First-principles data

transition-state theory on r2SCAN+rVV10 gives the reaction O-AlMe2* + H2O2 → O-AlMe(OMe)* + H2O (oxidant's insertion; following O-H* + AlMe3 → O-AlMe2* + CH4; the grafted Al is bonded to one O and one OH of the surface) on α-cristobalite SiO2(101) with 4.9 single silanols per nm² (1.63 nm² cell) (remark: not checked against measurements; a lower path may exist) a common logarithm of the rate coefficient in s⁻¹ for reaction from the adsorbed state at T = 100 °C of 5.7, a common logarithm of the rate coefficient in s⁻¹ for reaction from the adsorbed state at T = 200 °C of 7.6, a common logarithm of the rate coefficient in s⁻¹ for reaction from the adsorbed state at T = 300 °C of 8.8 and a common logarithm of the rate coefficient in s⁻¹ for reaction from the adsorbed state at T = 400 °C of 9.6. transition-state theory on r2SCAN+rVV10 predicts that the etch step (*Ge)2(*GeH)Ge(OH) + HCl(g) → (*Ge)2(*GeH)GeCl + H2O(g) (HCl replacing OH) on Ge(100)-(2×1) saturated with coadsorbed OH and H (one of each per dimer, OH in a same-side arrangement along the row) (reactive Ge, pre-reaction bond lengths O 1.80, Ge 2.44, Ge 2.45, Ge 2.52 Å, 1.80 Å bond broken, 1.28 nm² supercell) (remark: this method missed its lab check on barriers; a higher saddle may lie on the way; a proton is already shared or passed in the adsorbed state; the saddle covers only a later part of the step) has a common logarithm of the rate coefficient in s⁻¹ for crossing the barrier from the adsorbed state at 25 °C of 9.4, a common logarithm of the rate coefficient in s⁻¹ for crossing the barrier from the adsorbed state at 250 °C of 10.9 and a common logarithm of the rate coefficient in s⁻¹ for crossing the barrier from the adsorbed state at 600 °C of 11.8.